Simulation summary

Within DFT (PBE), InGaNAs [P3m1] is found to have a density of states within about 0.2 eV of the Fermi level of 0.293 states/eV per atom and a mean Fermi velocity of 3.357 10⁵ m/s. Indium substituting for silicon (In<sub>Si</sub>) (site 2 of 13) in triclinic GeSi<sub>13</sub> [P1] (sublattice concentration 1/26) was studied in GFN1-xTB (tight binding), where its theoretical widest gap near the Fermi level equals 0.202 eV and its theoretical gap between filled and empty levels equals 0.000 eV. Within DFT (PBE), antimony substituting for tellurium (Sb<sub>Te</sub>) in trigonal Mo<sub>2</sub>S<sub>2</sub>SeTe [P3m1] (sublattice concentration 1/4) is found to have a theoretical gap between filled and empty levels of 0.000 eV. orthorhombic GdCo<sub>3</sub>Ni<sub>2</sub> [Cmmm] was studied in DFT (PBEsol) (remark: not the ground state), where its mean distance from Co to its 6 nearest neighbours equals 2.388 Å. tetragonal LaGe<sub>2</sub>TaO<sub>8</sub> [I-4m2] was studied in DFT (PBEsol), where its volume equals 12.6 Å³/atom. Within DFT-LDA, the neutral hydrogen interstitial (H<sub>i</sub>) in hexagonal NbSe<sub>2</sub> [P6<sub>3</sub>/mmc] (24 atoms per supercell) (remark: doubtful) is found to have a density of states within about 0.4 eV of the Fermi level of 0.581 states/eV per atom. A neutral oxygen monovacancy (V<sub>O</sub>) (next to 2 Ge, 1 Mg and 1 Si) in monoclinic Mg<sub>2</sub>SiGeO<sub>6</sub> [Cm] (vs. pure elements, 30 atoms/cell) was studied in DFT (PBE), where its formation energy equals 3.87 eV. Within DFT (PBEsol), a neutral sulfur monovacancy (V<sub>S</sub>) (next to 1 Ag) in triclinic Na<sub>6</sub>LiAgS<sub>4</sub> [P-1] (24 atoms per supercell) is found to have a largest shift of a host atom of 0.385 Å. The (11-20) facet of rhombohedral Al<sub>5</sub>P<sub>3</sub>As<sub>2</sub> [R3m] (film thickness 5.9 Å) was studied in HSE03, where its electron affinity equals 5.00 eV. Within r2SCAN meta-GGA, a neutral iodine interstitial (I<sub>i</sub>) in rhombohedral CsIO<sub>3</sub> [R3m] (vs. pure elements, 35 atoms/cell) is found to have a formation energy of 3.19 eV. Within r2SCANh, tetragonal Mg<sub>3</sub>ZnO<sub>4</sub> [P4/mmm] is found to have a theoretical band gap of 4.32 eV. Within PBE+D3, a neutral cadmium monovacancy (V<sub>Cd</sub>) (site 2 of 2) in monoclinic MgCd<sub>2</sub>Zn<sub>3</sub>O<sub>6</sub> [Cm] (36 atoms per supercell) is found to have a net spin moment of the cell of 1.98 μB and a largest spin moment on one atom of 0.322 μB.